We ran DFT (LDA) on HfNb2TiO8 [Cmm2] (+1.5% biaxial strain in the (010) plane) (remark: doubtful: the average over energy may be far from the value at the Fermi level itself, and can even change the other way) and found that its N(E) within ~0.4 eV of E_F is 0.561 states/eV per atom.